First-principles data

Compound & Symmetry & System & Method & Remark & Specific surface energy [J/m2] & measured \\
\hline
LaIrSi3 & I4mm & (100) surface, 6.4 Å film & PET-MAD-S 1.6 (machine-learned potential) & - & 1.3 & - \\
F6InSc (10-10) surface & R-3, no. 148 & 8.1 Å film & PET-OMAD-S (machine-learned potential) & doubtful: the cells may differ in a second way, such as a distortion that only some of them made, so their differences needn't come from the stated change & 0.8 & - \\
BaCd2Sb2 (10-11) surface & P-3m1, no. 164 & 11.0 Å film & DFT-LDA & doubtful: it includes the strain energy of another functional's geometry & 0.4 & - \\
CoPtGeSi & Pmc21 & (010) surface, 6.0 Å film & DFT (PBEsol) & - & 2.0 & - \\
Al4TaTi (010) surface & Amm2, no. 38 & 5.8 Å film & DFT (PBE) & doubtful: it includes the strain energy of another functional's geometry & 1.8 & - \\
α-quartz germanium oxide (0001) surface & - & 9.5 Å film & PET-OMAD-S (machine-learned potential) & - & 0.7 & - \\
PtSi2Zr (100) surface & Pmn21, no. 31 & 4.1 Å film & PW91 & doubtful: it includes the strain energy of another functional's geometry & 1.3 & - \\
bcc indium metal (110) surface & - & 5.4 Å film & DFT (PBEsol) & doubtful: it includes the strain energy of another functional's geometry & 0.5 & In (I4/mmm): mean surface energy = 0.6 J/m² \\
ZrN & P63/mmc & (10-10) surface, 11.0 Å film & PET-OMAD-S (machine-learned potential) & - & 2.1 & - \\
anatase titanium(IV) oxide (110) surface & I41/amd, no. 141 & 5.4 Å film & PET-OMat-S+D3(BJ) (machine-learned potential) & - & 1.2 & TiO2 (anatase, I41/amd): mean surface energy = 0.74 J/m² (anhydrous surface) \\
NbMo2 & Fmmm & (100) surface, 4.8 Å film & PET-MAD-S 1.6 (machine-learned potential) & - & 3.1 & - \\
ordered GaP0.6As0.4 (100) surface & I-4m2, no. 119 & 7.9 Å film & r2SCAN meta-GGA & doubtful: it includes the strain energy of another functional's geometry & 0.8 & - \\